monoclinic ScAl7N8 (No. 8), Co_Al defect, ordered alloy, Wyckoff position 2a, coordinated by 4 N at an average distance of 1.91 Å
functional: r2SCAN with HSE06 band edges
remark: this method missed its lab check
minimum stable charge state: -2 e

diamond-cubic Ge (No. 227), S_Ge defect, neutral point defects, number density 1·10²⁰ cm⁻³
functional: PBEsol (partly with r2SCAN force constants) + T-matrix and Boltzmann transport
remark: the same calculation in r2SCAN missed its lab check; rough, as its electronic state depends on the k-points; the host's gap nearly or wholly closes in this functional; the force constants are rough
lattice thermal conductivity suppression (1 − κ_L/κ_L,0) at 300 K: 39 %
increase in inverse thermal conductivity at 300 K: 13 m K/kW

HBr adsorbed on bare θ-TaN(0001), ending in Ta, coverage 1.12 per nm², reacted: split into Br (on Ta) and H (on Ta), 1 Br-H bond opened
functional: RPBE
remark: the same calculation in r2SCAN+rVV10 missed its lab check; the surface is metastable, as it has a lower form; other products may be lower
reactive adsorption energy from the gas (negative if exothermic): -3.60 eV

substrate-free HfO2 film with a thickness of 6 cation layers, cut parallel to the (001) plane of the polar Pca21 crystal, polar axis ∥ c, per 1×2 cell of 52 Å²: 2 OH⁻ on the positive face, 2 H⁺ on the negative face, 2 Nd-for-Hf substitutions, 1 O vacancy, with Nd in the surface cation layer at the positive end of the polarization
functional: one-shot HSE06 on r2SCAN+rVV10 orbitals and geometries
remark: the same calculation in r2SCAN+rVV10 missed its lab check; the doped film is only metastable with the dopants in the middle
segregation energy from the film's middle (negative if favorable): -0.508 eV per Nd

TiN(110)/FE-Hf0.5Zr0.5O2(001) (Pca2_1)/TiN(110) junction at zero bias (short circuit), 8 cation layers, ordered alloy, rock-salt TiN strained to match the film, abrupt interfaces, single domain, polarization referenced to cubic fluorite
functional: PBEsol on r2SCAN+rVV10 geometries
remark: not checked against measurements
electric field in the film perpendicular to the interfaces (positive in the polarisation direction): -5.8 MV/cm

clean GaN(10-10), band of the O-H stretch of OH bonded to Ga (one mode per cell) at the reacting site after the step H2O(g) → OH* + H* (at two bonded surface atoms (bare Ga and bare N)), computational cell 1.3 nm² in area
functional: PBEsol
remark: not checked against measurements; the product may have lower forms; rough, from few k-points
integrated IR absorption intensity per cell, summed over both in-plane polarisations: 160 km/mol

a-Si3N4 with 4.3 NH2/nm² and 4.3 NH/nm², bis(ethylcyclopentadienyl)ruthenium adsorbed on a full inhibitor layer of trichloro(propyl)silane (bound by Si(nPr)Cl3 + H* → SiC3H7Cl2* + HCl; 2.6 per nm²), less one molecule per cell,, 1.16 nm² of surface per supercell
functional: transition-state theory on r2SCAN+rVV10
remark: not checked against measurements; one patch of a glass that a learned potential made; the slab has a lower form; with estimated vibrations
Arrhenius activation energy E_a,des for desorption of the intact molecule, T = 250 °C: 0.64 eV
lg(A/s⁻¹) for desorption of the undissociated molecule, T = 250 °C: 18.2
log10 of the molecular desorption rate constant in s⁻¹ at 150 °C: 10.6
log10 of the molecular desorption rate constant in s⁻¹ at 250 °C: 12.1
log10 of the molecular desorption rate constant in s⁻¹ at 350 °C: 13.1

bare Rh(111), surface Rh atom (bonded to 9 Rh, and to S of the adsorbate; 0.1 Å above the adsorbate-free surface's top heavy atom) beside intact adsorbed COS, coverage 1.01 per nm²
functional: PBEsol ΔSCF on r2SCAN+rVV10 geometries
remark: its lab check passed, but had no case like this; at best metastable, as a reacted form is lower
Rh 3d5/2 binding energy (referenced to the Fermi level, calibrated to one measured line): 307.02 eV
binding energy offset of the rhodium 3d5/2 photoemission peak from the substrate's own peak: -0.20 eV

gas-phase reaction HfCpCl3 + Si(OOH)(OSiH3)3 → Hf(OOSi(OSiH3)3)Cl3 + CpH, second reactant: a molecular model of a hydroperoxide; surface modeled: silica
functional: transition-state theory with Eckart tunneling on PBE0-D3(BJ)//ωB97X-D3(BJ)
remark: not checked against measurements; another of the model's groups binds in the highest saddle, which may lie too low; part of the path wasn't followed, so the barrier may be higher
log10(k_∞/cm³ molecule⁻¹ s⁻¹) at 100 °C: -23.5
log10(k_∞/cm³ molecule⁻¹ s⁻¹) at 200 °C: -22.4
log10(k_∞/cm³ molecule⁻¹ s⁻¹) at 300 °C: -21.7
log10(k_∞/cm³ molecule⁻¹ s⁻¹) at 400 °C: -21.1

Al(Me-amd)(C2H5) adsorbed on Al-terminated θ-CuAl2(001), Me-amd: N,N'-dimethylacetamidinate
functional: rev-vdW-DF2
longest C–N bond in the adsorbed species: 1.54 Å

W on Ir(100) in pseudomorphic registry
functional: PBEsol
remark: the same calculation in r2SCAN+rVV10 missed its lab check on wetting
incremental formation energy per atom of layer 1 vs. unstrained bulk metal (negative values indicate wetting): 0.24 eV
film growth energy per atom for monolayer 2, referenced to the relaxed bulk metal: 0.06 eV
film growth energy per atom for monolayer 3, referenced to the relaxed bulk metal: 0.49 eV
surface energy change Δγ at 1 ML, with the film metal referenced to its bulk: 0.52 J/m²
−E_ads per atom for the first monolayer, relative to free atoms (positive = bound): 8.91 eV
subsurface burial energy of the first monolayer, per atom (negative if burial is favored): -1.06 eV

nitrogen–antimony neutral-atom pair in isolation, pair energy minus the sum of the isolated-atom energies, lowest state found
functional: scalar-relativistic LDA
remark: not checked against measurements
interaction energy at a separation of 0.45 Å: 1008.0 eV
interaction energy at a separation of 0.5 Å: 747.1 eV
interaction energy at a separation of 0.6 Å: 420.2 eV
interaction energy at a separation of 0.7 Å: 246.6 eV
interaction energy at a separation of 0.8 Å: 151.1 eV
interaction energy at a separation of 0.9 Å: 95.53 eV

anatase TiO2 (I41/amd), Gd on Ti's site
functional: DD-RSH-CAM
remark: this method missed its lab check; 4f levels left out
(−/0) thermodynamic transition level above the valence band edge: 1.82 eV
(−/0) thermodynamic transition level below the conduction band edge: 2.84 eV

interstitial O near the interface of amorphous Al2O3 on amorphous InGa3Zn2O8, 1.6 Å into the amorphous InGa3Zn2O8 from interface 2, bonded to 1 O at charge +2, bonded to 2 Ga + 1 Zn at charge -2, Fermi level at the VBM of amorphous InGa3Zn2O8, against O2 molecules
functional: HISS
remark: one site in one model; not checked against measurements
E_form(q = +1): -1.51 eV
E_form(q = 0): 0.59 eV

substrate-free ZrO2 film with a thickness of 8 cation layers, cut parallel to the (101) plane of the polar Pca21 crystal, polar c axis, 1 O replaced by N on the positive surface and 1 by F on the negative surface per 37 Å² cell
functional: r2SCAN+rVV10
remark: not checked against measurements; the k-mesh can miss a band edge
ionisation energy of the positively polarised face: 5.87 eV
ionization energy of the negative polar surface: 6.80 eV
electron affinity E_vac − E_C on the side with positive bound polarization charge: 2.33 eV
electron affinity (negative polarization face): 3.25 eV
theoretical electronic band gap (counting any surface states): 3.54 eV

the Σ9 (221)[1-10] symmetric tilt grain boundary in fcc Ir
functional: r2SCAN
remark: this method missed its lab check
excess energy of the grain boundary per unit area: 1.286 J/m²
area-normalized excess volume: 0.30 Å

non-crystalline SiO2 carrying 4.1 Si-CH3 terminations per nm² of surface, surface C atom (bonded to 3 H, and to Cl of the adsorbate; 0.9 Å below the adsorbate-free surface's top heavy atom) beside reacted Cl2 (split into CH3Cl (with CH3 from the slab, with no bond to the surface) and Cl (on Si)), coverage = 0.69/nm2
functional: r2SCAN ΔSCF on r2SCAN+rVV10 geometries
remark: its lab check passed, but had no case like this; one small patch, and a learned potential made the glass; other products may be lower
C 1s core-level binding energy (CLBE, from the surface's pre-adsorption vacuum level, aligned to one measured peak): 291.20 eV

aminated monoclinic HfO2(001) with 3.8 nm⁻² of bridging NH2 and 3.8 nm⁻² of bridging OH, etch step *Hf + *NH2 + HCl(g) → *Hf-Cl + NH3(g) (HCl turning NH2 into NH3), periodic surface cell, 1.06 nm² in area
functional: rev-vdW-DF2//r2SCAN+rVV10
remark: not checked against measurements; a better way to the gas may need less; the surface is metastable, as it has a lower form
product desorption energy: 1.06 eV

an isolated pair of neutral Rh and Cs atoms, lowest electronic state found, relative to the separate atoms
functional: scalar-relativistic PBE0
remark: not checked against measurements
interaction energy at a separation of 1.4 Å: 41.91 eV
interaction energy at a separation of 1.5 Å: 25.61 eV
interaction energy at a separation of 1.6 Å: 15.11 eV
interaction energy at a separation of 1.8 Å: 4.055 eV
interaction energy at a separation of 2 Å: -0.141 eV
interaction energy at a separation of 2.2 Å: -1.347 eV

rs-AlN with 25 cation% Cr, zero external stress, random alloy modelled by one Al36Cr12N48 SQS
functional: LDA
remark: the same calculation in r2SCAN+rVV10 missed its lab check; a structure has almost no gap, so the k-mesh may be too coarse; a structure wasn't relaxed in its final electronic state; an electronic state is unsure
E − E_wz: -138.0 meV per formula unit

gas-phase reaction GaEt3(NMe3) → GaEt3 + NMe3
functional: ωB97M-V//PBE0-D3(BJ)
remark: this method missed its lab check
DH_298 (bond dissociation enthalpy): 84.8 kJ/mol
Gibbs energy change on reaction at 298 K and 1 bar: 34 kJ/mol
Gibbs energy change on reaction at 500 K and 1 bar: -1 kJ/mol
Gibbs energy change on reaction at 700 K and 1 bar: -34 kJ/mol

a regular C-C bond with added 2 H near the interface of SiO2 on the polar faces of 4H-SiC (model 4), 1.1 Å into the 4H-SiC from interface 1, the Si face, (0001), of 4H-SiC against SiO2
functional: HSE06
remark: one site in one model; the defect moves or rebonds away from this site; not checked against measurements
energy released on binding 2 free H atoms at constant charge +2: 5.28 eV
energy released on binding 2 free H atoms at constant charge +1: 5.28 eV
energy released on binding 2 free H atoms at constant charge 0: 4.63 eV
binding energy (positive if bound) relative to 2 free H atoms (Fermi level at the VBM of 4H-SiC): 5.28 eV
binding energy (positive if bound) relative to 2 free H atoms (Fermi level at mid-gap of 4H-SiC): 4.63 eV
binding energy (positive if bound) relative to 2 free H atoms (Fermi level at the CBM of 4H-SiC): 4.63 eV

CH2C(N)NH* → CH2C(N)N* + H* on Ni/Si-terminated NiSi(111)
functional: r2SCAN+rVV10//rev-vdW-DF2
remark: not checked against measurements
ΔE of reaction with adsorbates at infinite separation: -0.05 eV

trigonal Rb2Hg7 (No. 164), relaxed using the r2SCAN functional
functional: PBEsol + Boltzmann transport with a constant mean free path
remark: not checked against measurements
relative resistivity change in a transverse magnetic field (orbital effect, averaged over three axes, B times mean free path of 100 T nm): 3.1 %
relative resistivity change in a transverse magnetic field (orbital effect, averaged over three axes, B times mean free path of 1000 T nm): 71 %
orbital Δρ/ρ (B ∥ I, three-axis average, Bℓ = 100 T nm): 1.3 %
orbital Δρ/ρ (B ∥ I, three-axis average, Bℓ = 1000 T nm): 22 %

the gas-phase dissociative electron attachment e⁻ + Ga(OEt)2 → Ga(OEt) + OEt⁻
functional: ωB97M-V//ωB97X-D3(BJ)
remark: not checked against measurements
thermodynamic threshold (T = 0 K): -0.16 eV

non-crystalline Ga2O3, O atom (neighbours Ga at 1.85 Å (which has 4 O), Ga at 1.88 Å (4 O), Ga at 1.92 Å (4 O); 2.38 Å from the defect) at an O vacancy (charge +2; the missing O was bonded to 3 Ga; nearest metals Ga at 2.4 Å, Ga at 2.4 Å, Ga at 3.0 Å, Ga at 3.2 Å and Ga at 3.5 Å), 1 eV broadening, energies calibrated against the measured ZnO peak
functional: r2SCAN with a full core hole
remark: such values missed their lab check; a learned potential made the glass; includes a lasting rearrangement of the glass
O K-edge absorption onset at a cross section of 0.25 Mb: 532.88 eV
spectral centroid E_c of the oxygen K-edge absorption in the range 528 to 548 eV: 538.87 eV
energy position of peak 1 of 3 in the O K-edge X-ray absorption near-edge structure: 535.0 eV
photon energy of O K-edge absorption peak 2 of 3: 538.9 eV
O K-edge absorption peak energy (3rd of 3 peaks): 545.2 eV

bare Ru(0001), full inhibitor layer of isopropanol (bound by iPrOH → C3H7O* + ½ H2), 1.57 nm² cell, 3.8 molecules per nm²
functional: RPBE//r2SCAN+rVV10
remark: r2SCAN+rVV10 missed its lab check on layers' densities and losses
average reaction energy per molecule: 0.26 eV
adsorption reaction energy of the weakest-bound molecule in the layer (negative = exothermic): 0.71 eV

AlH2I adsorbed on Al/Sc-terminated Al3Sc(111)
functional: rev-vdW-DF2
remark: some starts fell apart, so it may be short-lived
shortest bond from adsorbate Al to surface Al: 2.61 Å
d_min(Al–Sc), adsorbate Al to surface Sc: 2.87 Å
d_min(H–Al), adsorbate H to surface Al: 1.85 Å
d_min(H–Sc), adsorbate H to surface Sc: 2.10 Å
d_min(I–Sc), adsorbate I to surface Sc: 3.10 Å
longest Al–H bond in the adsorbed species: 1.88 Å

gas-phase electron-impact dissociative ionization CoCl2(PH3) + e⁻ → PH3⁺ + CoCl2 + 2e⁻
functional: ωB97M-V//ωB97X-D3(BJ)
remark: not checked against measurements
thermodynamic threshold (T = 0 K): 10.47 eV

Ge:P (Fd-3m, [P] = 2.0×10²⁰ cm⁻³, 0.463% of Ge sites), periodic dopants in charge state q = 0, undoped lattice parameters from r2SCAN, w/o SOC, CB edge taken as E_c(L)
functional: TASK on r2SCAN geometries
remark: not checked against measurements
ε_F − ε_c for rigid undoped-host bands at matched electron concentration: 0.199 eV
rigid-band density of states at the Fermi level of the undoped host at the same electron concentration: 1.6e+21 per eV per cm³

the gas-phase reaction Pb(OEt)4 → Pb(OH)(OEt)3 + C2H4
functional: transition-state theory on r2SCAN-D4//ωB97M-V
remark: not checked against measurements
log10(k∞/s⁻¹) at 200 °C: -9.4
log10(k∞/s⁻¹) at 300 °C: -5.3
log10(k∞/s⁻¹) at 400 °C: -2.4

La on the Hf sublattice paired with a missing O atom at the 180° ferroelectric domain wall on (100) in polar orthorhombic (Pca2₁) HfO2, tetragonal mode preserved across the wall, polar layers in registry, charge state +1, defect pair at (0, 0, 0) and (0.25, -0.25, -0.25) in the nonpolar parent cell, 3-fold coordinated O site, one pair per 51 Å² of wall, wall motion with O remaining inside its cation tetrahedron
functional: PBEsol on r2SCAN+rVV10 geometries
remark: not checked against measurements; depends on the cell's width
activation energy for motion of an equal area of pristine domain wall: 0.321 eV